DFT results

DFT-r2SCAN predicts that Pd8Ge (I4/mmm, no. 139) has a D_calc of 11.51 g/cc, an E_hull (compound itself excluded from the hull) of 42 meV per atom, a cohesive energy of 4.24 eV per atom and a density of states at the Fermi level of 1.16 per eV per atom. DFT-r2SCAN predicts that PtAlSbO6 (P42nm) has a D_calc of 7.77 g/cc, an E_hull (compound itself excluded from the hull) of -13 meV per atom and a cohesive energy of 4.97 eV per atom. DFT-r2SCAN predicts that Mn2ScSiC (Cmcm, no. 63) has a D_calc of 5.07 g/cc, an E_hull (compound itself excluded from the hull) of 28 meV per atom, a cohesive energy of 5.00 eV per atom and a density of states at the Fermi level of 0.41 per eV per atom. DFT-r2SCAN gives B2 CoHf (Pm-3m, no. 221) a D_calc of 12.39 g/cc, an E_hull (compound itself excluded from the hull) of -169 meV per atom, a cohesive energy of 5.96 eV per atom and a density of states at the Fermi level of 0.38 per eV per atom. DFT-r2SCAN predicts that Sn2HgHf9 (P4/mmm, no. 123) has a D_calc of 13.26 g/cc, an E_hull (compound itself excluded from the hull) of 35 meV per atom, a cohesive energy of 5.55 eV per atom and a density of states at the Fermi level of 0.69 per eV per atom. DFT-r2SCAN predicts that Ta4CN3 (P-6m2, no. 187) has a D_calc of 14.78 g/cc, an E_hull (compound itself excluded from the hull) of 102 meV per atom, a cohesive energy of 7.81 eV per atom and a density of states at the Fermi level of 0.44 per eV per atom. DFT-PBEsol predicts that Ca2PbHfO6 (P21/c) has a D_calc of 7.15 g/cc and an E_hull (compound itself excluded from the hull) of 19 meV per atom. DFT-r2SCAN predicts that RhVO4 (I41md) has a D_calc of 5.96 g/cc, an E_hull (compound itself excluded from the hull) of 24 meV per atom and a cohesive energy of 5.41 eV per atom.